Simulation summary

Hf2TiN3 in I4/mmm
functional: PET-OMAD-S (machine-learned potential)
bulk modulus: 263 GPa

cobalt arsenic sulfide in P213
functional: PET-OMAD-S (machine-learned potential)
bulk modulus: 146 GPa